crystal; system; method; remark; segregation energy from the film's middle (negative if favorable) [eV per Ge]
Pca2_1 Hf0.5Zr0.5O2 (001) slab in vacuum (6 cation layers); polar axis c, Hf and Zr in alternate planes, 1×2 cell, with 2 × (OH⁻ added on the positive face and H⁺ added on the negative face), doped with 1 Ge for Hf per 53 Å² cell, dopants in the outermost cation layer at the polarization's negative face; r2SCAN on r2SCAN+rVV10 geometries; "the same calculation in r2SCAN+rVV10 missed its lab check; includes a lasting rearrangement of the host"; -1.322
Pca2_1 ZrO2 (100) slab in vacuum (6 cation layers); polar axis c, 1×2 cell, bare, doped with 1 Ge for Zr per 51 Å² cell, dopants in the second cation layer; r2SCAN on r2SCAN+rVV10 geometries; "the same calculation in r2SCAN+rVV10 missed its lab check; includes the doped film's leaving its phase; includes the doped film's leaving its phase with the dopants in the middle"; -0.007